First-principles data

formula  case  method  sum of the atomic-sphere magnetic moments of the departing fragment at 176.72 fs [Bohr magnetons]  sum of the atomic-sphere magnetic moments of the departing fragment at 194.71 fs [Bohr magnetons]  sum of the atomic-sphere magnetic moments of the departing fragment at 223.99 fs [Bohr magnetons]  sum of the atomic-sphere magnetic moments of the departing fragment at 271.9 fs [Bohr magnetons]
S-for-O substituted monoclinic HfO2(-111) at 5.3 atoms/nm², from an initially bare slab  recoil ejection of HfS3 from the surface, one trajectory at a recoil energy of 17.5 eV, collective outward-normal kick to HfS3 including bridging ligands, 3 Hf-O and 5 S-Hf surface bonds, Hf 1.44 Å below the highest atom, 1.31 nm² cell, 0 K, departing species defined as the kicked atoms and any ligands hanging on them, excluding any that split off  r2SCAN molecular dynamics  0.00  0.00  0.00  0.00